First-principles data

Compound; Space group; Theory; Remark; Resistivity at 300 K [μΩ cm]
HfZrC; P3m1; PBEsol; -; 24.0
Hf₂VCN₂; Cm, monoclinic; PBEsol; doubtful; 187.2
PtAg₂; I4/mmm, tetragonal; PBEsol; -; 3.3
TaNbZn₂; P4/mmm, tetragonal; PBEsol; -; 12.3